tetragonal ordered Hf₀.₅Zr₀.₅C in P4/mmm | r2SCAN | E_surf for the lowest-energy termination of the most easily formed face in the C-rich limit: 1.68 J/m^2 | WF of the most easily formed facet in its most stable termination at the carbon-rich chemical potential limit: 3.93 eV
monoclinic Zr₅HfC₅ in C2/m | r2SCAN | E_surf for the lowest-energy termination of the most easily formed face in the C-rich limit: 1.62 J/m^2